Calculated properties

| Crystal | System | Functional | Remark | Result |
|---|---|---|---|---|
| a-InGaZnO4 obtained at a quenching rate of 3 K ps⁻¹ | O atom (bonded to 2 In and 1 Ga at 1.83 to 2.12 Å), pristine, quenched model 2 | r²SCAN with semicore states | such values missed their lab check; a learned potential made the glass | nuclear quadrupole coupling constant C_Q of ¹⁷O 5.61 MHz |
| polar orthorhombic (Pca21) Hf0.5Zr0.5O2 | ε = +2% (biaxial), (111) film, Hf16Zr16O64 SQS supercell, uniform P reversal, spacer and polar layers trading places | HSE06 on r²SCAN+rVV10 geometries | another path to the same state is lower | calculated E_gap (at the transition state) 6.24 eV |
| amorphous Si3N4 with 4.3 NH2 and 4.3 NH per nm² versus amorphous SiO2 with 4.1 OH per nm² | initial uptake of bis(cyclopentadienyl)dihydridomolybdenum with no inhibitor, precursor at 10 Pa | transition-state theory on HSE06-D3(BJ)//r²SCAN+rVV10 (no better than guessing on published processes) | r2SCAN+rVV10 missed its lab check on sticking probabilities; first steps on ideal surfaces, not a film's selectivity; one patch of a glass that a learned potential made; the slab has a lower form; this approach missed its lab check on selectivity; uptake on SiO2 may be too high | base-10 logarithm of the uptake rate on Si3N4 normalized to that on SiO2 at 350 °C -10.0 |
| hydroxylated (-111) facet of monoclinic HfO2 holding 2.3 H2O molecules per nm² alongside 2.3 terminal and 2.3 bridging OH groups per nm² | band of the free O-H stretch of hydrogen-bonded OH2 bonded to Hf (3 modes per cell), cell area 1.3 nm² | r²SCAN+rVV10 | such values missed their lab check in r2SCAN+rVV10; rough for a hydrogen-bonded group | 0→1 transition wavenumber (Morse oscillator estimate) 3522 cm-1 |